{"compound": "B2 FeRh(110)", "system": "8.5 Å thick", "method": "DFT-PBE", "surface formation energy [J/m2]": 1.9}
{"compound": "AlIn", "space_group": "P4/mmm", "system": "(101) surface, 5.1 Å film", "method": "PET-OMat-S (machine-learned potential)", "surface formation energy [J/m2]": 0.4}
{"compound": "Li(001)", "space_group": "Fm-3m", "system": "10.8 Å thick", "method": "PET-OMat-S (machine-learned potential)", "surface formation energy [J/m2]": 0.4}
{"compound": "beta-GaAlO3", "space_group": "C2/m", "system": "(100) surface, 11.8 Å film", "method": "DFT-PBEsol", "remark": "doubtful: it includes the strain energy of another functional's geometry", "surface formation energy [J/m2]": 1.0}
{"compound": "ScAu2(001)", "space_group": "I4/mmm", "system": "17.6 Å thick", "method": "PET-OMAD-S (machine-learned potential)", "surface formation energy [J/m2]": 1.6}
{"compound": "GaSb", "space_group": "I-4m2", "system": "(100) surface, 16.3 Å film", "method": "DFT (LDA)", "remark": "doubtful: it includes the strain energy of another functional's geometry", "surface formation energy [J/m2]": 0.6}
{"compound": "dhcp Al(10-10)", "system": "4.9 Å thick", "measured": "Al (fcc, Fm-3m): mean surface energy 1.14 J/m²", "method": "DFT (LDA)", "surface formation energy [J/m2]": 1.0}
{"compound": "ordered Cd0.5Hg0.5S0.5Se0.5(11-20)", "space_group": "R3m", "system": "6.3 Å thick", "method": "DFT (LDA)", "surface formation energy [J/m2]": 0.4}
{"compound": "Ag2CuSn(010)", "space_group": "P21/m", "system": "6.8 Å thick", "method": "DFT (LDA)", "remark": "doubtful: it includes the strain energy of another functional's geometry", "surface formation energy [J/m2]": 1.2}
{"compound": "ordered Mg0.5Zn0.5Te(11-20)", "space_group": "R3m", "system": "8.8 Å thick", "method": "PET-OMat-S (machine-learned potential)", "surface formation energy [J/m2]": 0.2}
{"compound": "epsilon-Ag3Sn", "space_group": "Pmmn", "system": "(001) surface, 15.8 Å film", "method": "MACE-MPA-0 (machine-learned potential)", "surface formation energy [J/m2]": 0.5}
{"compound": "Pt2GeSi", "space_group": "Pmma", "system": "(100) surface, 5.0 Å film", "method": "DFT-PBE", "surface formation energy [J/m2]": 0.6}
{"compound": "PbSi2Ge3(100)", "space_group": "I-4m2", "system": "4.1 Å thick", "method": "DFT-PBE", "surface formation energy [J/m2]": 0.6}
{"compound": "ordered CdSe0.2Te0.8(010)", "space_group": "R3m", "system": "9.3 Å thick", "method": "SevenNet-0 (machine-learned potential)", "surface formation energy [J/m2]": 0.2}
{"compound": "antifluorite Mg2Sn", "space_group": "Fm-3m", "system": "(111) surface, 3.9 Å film", "method": "PET-OMat-S (machine-learned potential)", "surface formation energy [J/m2]": 0.5}
{"compound": "Mo3TlSe3(0001)", "space_group": "P63/m", "system": "8.9 Å thick", "method": "WC", "remark": "doubtful: it includes the strain energy of another functional's geometry", "surface formation energy [J/m2]": 1.1}
{"compound": "PtCu3", "space_group": "Pmmm", "system": "(110) surface, 8.7 Å film", "method": "MEAM (force field)", "surface formation energy [J/m2]": 1.4}
{"compound": "orthorhombic ZnGeN2(100)", "space_group": "Pna21", "system": "5.5 Å thick", "method": "PBE+D3", "remark": "doubtful: it includes the strain energy of another functional's geometry", "surface formation energy [J/m2]": 1.9}
{"compound": "WGeSi(110)", "space_group": "I4mm", "system": "9.2 Å thick", "method": "DFT (r2SCAN)", "remark": "doubtful: it includes the strain energy of another functional's geometry", "surface formation energy [J/m2]": 2.1}
{"compound": "AgAlS2(11-20)", "space_group": "P3m1", "system": "15.7 Å thick", "method": "DFT-PBE", "remark": "doubtful: it includes the strain energy of another functional's geometry", "surface formation energy [J/m2]": 0.3}
{"compound": "ZrWGe2Si2(010)", "space_group": "Amm2", "system": "9.5 Å thick", "method": "PW91", "remark": "doubtful: it includes the strain energy of another functional's geometry", "surface formation energy [J/m2]": 1.4}
{"compound": "Y3Ru(100)", "space_group": "Pnma", "system": "10.8 Å thick", "method": "r2SCAN+rVV10", "remark": "doubtful: it includes the strain energy of another functional's geometry", "surface formation energy [J/m2]": 1.3}
{"compound": "trigonal Te(10-11)", "system": "8.4 Å thick", "method": "PET-MAD-S 1.6 (machine-learned potential)", "surface formation energy [J/m2]": 0.5}
{"compound": "RuCuAg(100)", "space_group": "I4mm", "system": "6.6 Å thick", "method": "DFT-PBEsol", "surface formation energy [J/m2]": 1.6}